{"formula": "ZrO2", "sg": "Pca21", "case": "polar orthorhombic cell, lattice parameters b < c < a, [010] uniaxial tension, remaining stresses fully relaxed", "xc": "DFT-PBEsol", "true tensile stress σ at ε = 1% [GPa]": 3.01, "true tensile stress σ at ε = 2.5% [GPa]": 7.69, "true tensile stress σ at ε = 5% [GPa]": 15.6, "true tensile stress σ at ε = 7.5% [GPa]": 23.3, "true tensile stress σ at ε = 10% [GPa]": 30.0, "true tensile stress σ at ε = 12.5% [GPa]": 35.1}
{"formula": "SiC", "sg": "P63mc", "case": "wurtzite structure, in tension along [0001], other stresses relaxed", "xc": "DFT (r2SCAN)", "true tensile stress σ at ε = 15% [GPa]": 48.2, "true tensile stress σ at ε = 16.2% [GPa]": 47.5, "true tensile stress σ at ε = 17.5% [GPa]": 46.1}
{"formula": "SiO2", "sg": "P42/mnm", "case": "rutile-type, pulled along [001] with all other stress components at zero", "xc": "DFT (r2SCAN)", "true tensile stress σ at ε = 15% [GPa]": 58.3}
{"formula": "CdTe", "sg": "F-43m", "case": "in uniaxial strain normal to (111), lateral lattice held", "xc": "DFT-PBEsol", "true tensile stress σ at ε = 15% [GPa]": 6.40, "true tensile stress σ at ε = 15.8% [GPa]": 6.32, "true tensile stress σ at ε = 16.5% [GPa]": 6.16, "true tensile stress σ at ε = 18% [GPa]": 5.73}
{"formula": "Ge", "sg": "Fd-3m", "case": "ordered alloy with Si on 1 of 16 Ge sites, neutral Ge15Si cell of symmetry R3m, in tension along [111], other stresses relaxed", "xc": "RPBE", "true tensile stress σ at ε = 1% [GPa]": 1.20, "true tensile stress σ at ε = 2.5% [GPa]": 2.91, "true tensile stress σ at ε = 5% [GPa]": 5.36, "true tensile stress σ at ε = 7.5% [GPa]": 7.46, "true tensile stress σ at ε = 10% [GPa]": 9.28, "true tensile stress σ at ε = 12.5% [GPa]": 10.5}
{"formula": "Co", "sg": "P63/mmc", "case": "under [2-1-13] uniaxial tensile stress", "xc": "DFT (r2SCAN)", "true tensile stress σ at ε = 1% [GPa]": 2.54, "true tensile stress σ at ε = 2.5% [GPa]": 6.08, "true tensile stress σ at ε = 5% [GPa]": 10.3, "true tensile stress σ at ε = 6.2% [GPa]": 11.7, "true tensile stress σ at ε = 7% [GPa]": 12.1, "true tensile stress σ at ε = 7.5% [GPa]": 11.8}
{"formula": "ZrSi2", "sg": "Cmcm", "case": "C49 structure, axes c < a < b, in tension along [010], other stresses relaxed", "xc": "DFT-PBEsol", "true tensile stress σ at ε = 1% [GPa]": 1.57, "true tensile stress σ at ε = 2.5% [GPa]": 3.77, "true tensile stress σ at ε = 5% [GPa]": 7.24, "true tensile stress σ at ε = 7.5% [GPa]": 10.4, "true tensile stress σ at ε = 10% [GPa]": 13.0, "true tensile stress σ at ε = 12.5% [GPa]": 15.5}
{"formula": "PtSi", "sg": "Pnma", "case": "MnP prototype, b < a < c setting, [001] tensile loading, other stresses relaxed to zero", "xc": "DFT-PBEsol", "remark": "in r2SCAN the structure is unstable, or nearly so, even before it's strained", "true tensile stress σ at ε = 1% [GPa]": 1.92, "true tensile stress σ at ε = 2.5% [GPa]": 4.69, "true tensile stress σ at ε = 5% [GPa]": 8.91, "true tensile stress σ at ε = 7.5% [GPa]": 12.4, "true tensile stress σ at ε = 10% [GPa]": 14.8, "true tensile stress σ at ε = 12.5% [GPa]": 16.0}